[DFT-PBE] CoRu3Si8 (Pm-3m, No. 221): computed band gap = 0.0 eV
[DFT-PBEsol] aluminum(1 1 0) surface (Fm-3m, No. 225), 5.6 Å film: computed band gap = 0.0 eV; vs measured: bulk Al (Fm-3m): band gap 0 eV (a metal, no gap)
[DFT-PBEsol] zinc-blende hafnium carbide(1 1 0) surface, 5.4 Å film: computed band gap = 0.0 eV
[HSEsol] PZT 50/50(0 1 0) surface (Amm2, No. 38), 16.0 Å film: computed band gap = 3.4 eV
[DFT-PBEsol] GeSiN2O(0 1 0) surface (Cm, No. 8), 9.0 Å film: computed band gap = 1.7 eV
[HSE06@PBE] PbGe2Si3C6 (P31m, No. 157): computed band gap = 2.6 eV
[DFT (LDA)] SnGe (P63mc), (10-10) surface, 3.7 Å film, hydrogen-capped: computed band gap = 1.3 eV
[PBE0@PBE] NaLiTaNbO6 (R3, No. 146): computed band gap = 5.8 eV
[DFT-HSE06] SnGe2Te3(0 1 0) surface (Cm, No. 8), 8.6 Å film: computed band gap = 1.1 eV
[DFT-PBEsol] YTaGa2As2 (F222, No. 22): computed band gap = 0.0 eV
[DFT (LDA)] NaAlSSe(11-20) surface (R3m, No. 160), 12.6 Å film: computed band gap = 1.9 eV
[DFT-PBEsol] fcc Ir (Fm-3m), (001) surface, 13.4 Å film: computed band gap = 0.0 eV; vs measured: bulk Ir (fcc, Fm-3m): band gap 0 eV (a metal, no gap)